DFT results

Crystal  Space group  Case  Method  Remark  Result
orthorhombic B2 Be3 Fe1  Imm2, no. 44  -  r²SCAN  -  volume 6.8 Å³/atom
orthorhombic B3 N2 Ti5 Zn1  Cmcm, no. 63  -  r²SCAN  -  heat of formation -1.22 eV per atom
hexagonal Pt3 Ti5(10-11) slab  P63/mcm, no. 193  -  r²SCAN  -  WF 3.75 eV
MgNiTiO(PO4)2  Pnma  -  r²SCAN+U  without scattering by spins  directionally averaged isotopically pure lattice thermal conductivity κ_lat at 300 K from the Boltzmann transport equation with r²SCAN+U 2.11 W/(m·K)
orthorhombic Hg1 Te3 Zn2  Imm2, no. 44  wavelength: 670, thickness: 2500, diameter: 30, bias: 5, gap: HSE06, bands: semilocal  a photodiode's simulation (drift-diffusion, with HSE06's gap and AMSET on r²SCAN's bands)  -  bandwidth (BW) as a photodiode 17.57 GHz; quantum efficiency at a wavelength of 670 nm 100 %; bandwidth-efficiency product (BEP) 17.57 GHz; photocurrent density at saturation 1607.6 A/cm²
monoclinic Bi2 Cs3 Nb1 O12 V2  Cc, no. 9  temperature: 300  r²SCAN  -  lattice thermal conductivity along the most conductive direction at 300 K (BTE, r2SCAN) 0.79 W/(m·K); direction-averaged phonon thermal conductivity of the isotopically pure crystal at 300 K from the Boltzmann transport equation with r2SCAN 0.63 W/(m·K); Γ_4ph/Γ_total of heat-carrying phonons at 300 K (r2SCAN, BTE) 19.8 %; r2SCAN BTE mean free path Λ_50 at 50% thermal conductivity accumulation at 300 K 7.1 nm; a-axis lattice thermal conductivity at 300 K (r2SCAN, phonon BTE) 0.53 W/(m·K); b-axis lattice thermal conductivity at 300 K from the Boltzmann transport equation with r2SCAN 0.56 W/(m·K)
orthorhombic O6 Sn2 Zr1  Cmmm, no. 65  -  PBEsol  -  volume 12.4 Å³/atom
rhombohedral Bi1 In2 Te1  R-3m, no. 166  -  r²SCAN  -  shear modulus of elasticity 19 GPa; elastic modulus (E) 51 GPa
triclinic Ir1 Mg2 O6 Tc1  P1, no. 1  -  r²SCAN  -  net magnetization 0.20 μB/atom
trigonal Ca1 N3 Ti1 Zr1  P3m1, no. 156  -  r²SCAN+rVV10  -  hyperbolic bandwidth 0.24 eV; chroma √(a*² + b*²) 7; lightness in CIE L*a*b* colour space 54; colour coordinate a* -6; color coordinate b* 0.0; minimum plasma energy over polarizations 2.60 eV
Na7Ca2Pd  Cmcm  -  r²SCAN  -  heat of formation -0.14 eV per atom
MgGa2GeN4  I-42m  temperature: 300, bands: hse06, carriers: holes, doping: 19  strained cells' stresses (r²SCAN)  -  longitudinal elastic constant supplied to AMSET 315 GPa